Computed values

aqueous conversion of H$_{2}$O$_{2}$ + Si(OH)$_{3}$(SiH(SiH$_{3}$)$_{2}$) into H$_{2}$O + Si(OH)$_{3}$(OSiH(SiH$_{3}$)$_{2}$), pure water as a continuum only, non-dissociated solutes at 1 mol/L
functional: ωB97M-V/C-PCM//B3LYP-D4
remark: checked against only a few measurements
Gibbs energy of reaction at 25 °C: -521.4 kJ/mol

gaseous Cu(OMe)2, name: dimethoxocopper
functional: G0W0@ωB97X-D3(BJ)//ωB97X-D3(BJ)
remark: not checked against measurements
binding energy of occupied level 25 (counted from the highest, with levels of like energy grouped): 30.5 eV

non-crystalline SiO$_{2}$ of normal mass density from a bond-switching simulation, reaction Si-O + HCl → Si-Cl + H-O of one molecule with one Si-O bond, one scissile bond of 1.64 Å selected for a low-lying transition state, with 4 O around the target Si and 2 Si around the leaving O, whose other bond is at 113° to it
functional: transition-state theory on r2SCAN+rVV10
remark: not checked against measurements; the glass is a bond-switching model; may be several orders of magnitude too high; rough, as the saddle's unstable mode wasn't resolved; no tunnelling or back reaction
log10 of the rate constant in s⁻¹ (once the molecule is beside the bond, 25 °C): -5.2
log10 of the rate per bond in s⁻¹ (in equilibrium with the gas at 1 bar, 25 °C): -7.4

(Mg, W) co-doped layered hexagonal GaN with 25% Mg and 8.33% W on the cation sites, layers held flat, fully relaxed, single Ga$_{32}$Mg$_{12}$W$_{4}$N$_{48}$ SQS
functional: HSE06 on r2SCAN+rVV10 geometries
remark: not checked against measurements
energy relative to the wurtzite phase: 267.9 meV per formula unit

hydroxylated anatase TiO$_{2}$(001), with 4.7 terminal OH per nm², band of the Ti-O stretch of OH bonded to Ti (the lower in wavenumber of 2 such; 3 modes per cell), cell area 1.3 nm²
functional: r2SCAN+rVV10
remark: not checked against measurements; the real surface's full reconstruction is left out
infrared intensity (per cell, field normal to the surface): 42 km/mol

V$_{2}$AlC (space group P6$_{3}$/mmc), substitutional rhodium on the aluminum site ($\mathrm{Rh_{Al}}$)
functional: optB86b-vdW on r2SCAN geometries
remark: not checked against measurements
solution energy (against bulk Rh and bulk Al): 0.16 eV

am-Ga$_{2}$O$_{3}$, O atom (bonded to 3 Ga; 2.77 Å from the defect) (the higher in coupling of 2 such) at interstitial H (charge -1; as H on metal; nearest metals Ga at 1.6 Å, Ga at 2.5 Å, Ga at 3.0 Å, Ga at 3.2 Å and Ga at 3.3 Å)
functional: LAK on r2SCAN geometries
remark: such values missed their lab check; a learned potential made the glass; usually not the lowest form at this charge; includes a lasting rearrangement of the glass
quadrupole coupling C_Q of ¹⁷O: 6.13 MHz

NbAs (space group I4$_{1}$md), free-standing 0.69 nm thick (100) film, thickness: 4 atomic layers, top-side adsorbate: ordered Cl at 2.4 atoms/nm², temperature: 300 K, transport direction: [001]
functional: PBEsol on rescaled r2SCAN geometries
remark: not checked against measurements; a slightly lower magnetic state may exist
ballistic conductance per width: 1.53 G₀/nm
ballistic conductance per cross-sectional area: 0.172 ×10¹⁵ S/m²
ratio to the bulk's ballistic conductance per area: 7.76
ratio to the bulk's conductivity (at the same constant relaxation time): 5.39

monoclinic ZrO$_{2}$, substitutional rhodium on the zirconium site (RhZr), charge 0, spin 1/2, about C1 symmetry, nucleus: O with 1 Rh at 1.96 Å and 2 Zr at 2.07 to 2.10 Å, 1.96 Å from the atom with the most spin
functional: DFT-HSE06
isotropic ¹⁷O hyperfine coupling a: 0.14 MHz
axial ¹⁷O hyperfine coupling b (A∥ = a + 2b): 2.16 MHz
quadrupole coupling eQVzz/h of ¹⁷O: -6.57 MHz
field-gradient asymmetry η: 0.38
net spin on the atom (in its Voronoi cell): -0.018 electrons
net p spin on the atom (in its PAW sphere): -0.015 electrons

rutile SnO2 (space group P42/mnm), In on Sn's site next to In on Sn's site, charge 0, spin 1, about Cs symmetry, nucleus: Sn with 6 O at 2.01 to 2.16 Å, 5.13 Å from the atom with the most spin
functional: DD-PBE0 on HSE06 geometries
net spin on the atom (in its Voronoi cell): -0.006 electrons

clean Mo(110), band of the C-H stretch of CH bonded to two C and Mo (one mode per cell) at the reacting site before the step C5H5* + H* → CpH (earlier: CpH dissociates at a bond to H), cell area 1.1 nm²
functional: rev-vdW-DF2
remark: such values missed their lab check in r2SCAN+rVV10
harmonic wavenumber: 3113 cm-1

β-ZrF4(100), ligand transfer F* + SiFCl3 → Cl* + SiF2Cl2, which hands Cl to a top Zr atom (originally bonded to 6 F), 1.54 nm² cell
functional: r2SCAN+rVV10
remark: not checked against measurements; the product has a lower form
reaction energy (from the separated reactants to the separated products): 0.03 eV
desorption energy of the gaseous product: 0.70 eV

(0001)-oriented 4H-SiC in which every outermost silicon atom carries one hydrogen atom, etch step (*C)3Si• + CH2F2(g) → (*C)3SiF + CH2F(g) (the dangling bond taking F from CH2F2), 0.98 nm² surface cell
functional: HSE06-D3(BJ)//r2SCAN+rVV10
remark: on the hexagonally stacked one of this polytype's two terraces
lowest unoccupied level of the slab (after the step, with any gaseous product gone, relative to vacuum): -3.29 eV

dissociation of adsorbed Ni(CO)$_{4}$ into adsorbed Ni(CO)$_{3}$ and CO on the Al/Ni-terminated NiAl(110) surface bearing 4.3 C$_{2}$H$_{5}$ per nm², surface cell area 0.94 nm²
functional: r2SCAN+rVV10//rev-vdW-DF2
remark: the same calculation in rev-vdW-DF2 missed its lab check on clean surfaces' barriers; the layer rearranges into a higher form than its reference, and a lower one may exist; the clean surface was searched harder than the layer; the clean surface's value is doubtful
energy of the transition state less that on the clean surface, both relative to the gas: 0.26 eV

the reactant complex of the gas-phase protolysis VOCl3 + N2H4 → VO(NH2NH)Cl2 + HCl, singlet
functional: ωB97M-V//ωB97X-D3(BJ)
remark: not checked against measurements
enthalpy at 298 K relative to the separated reactants: -70.3 kJ/mol

amorphous Ga-Zn oxide (Ga:Zn = 1:2), O atom (bonded to 2 Ga and 1 Zn; 3.37 Å from the defect) at interstitial H (charge +1; as a hydroxyl; nearest metals Zn at 2.3 Å, Zn at 2.4 Å, Ga at 2.5 Å, Zn at 2.8 Å and Zn at 3.0 Å)
functional: HSE06 on r2SCAN geometries
remark: such values missed their lab check; a learned potential made the glass
quadrupole coupling C_Q of ¹⁷O: 5.62 MHz